Simulation summary

We ran RPBE at r²SCAN's lattice on the N_{i}–Se_{Si} center in silicon (defect charge +1, Cs point symmetry) and found that its mean distance from N to 3 Si neighbours (for the defect's N, 64-site cell, one k-point) is 1.747 Å.